First-principles data

Formula, Case, Functional, PE gain (t = 13.3 fs) [eV], PE gain (t = 28.3 fs) [eV], PE gain (t = 47.8 fs) [eV], PE gain (t = 83.8 fs) [eV], PE gain (t = 155.8 fs) [eV], PE gain (t = 220.3 fs) [eV]
HF-modified Si(100) (5.1 HF nm⁻² added to the bare p(2×2) buckled-dimer surface), "recoil ejection of SiF2 from the surface, T = 0 K, supercell area 1.18 nm², one trajectory following a 5.607 eV outward normal recoil of the whole SiF2 species, with its Si atom 1.37 Å deeper than the topmost atom and 2 Si–Si bonds to the surface", r2SCAN molecular dynamics, 0.80, 2.09, 3.54, 4.76, 3.96, 4.42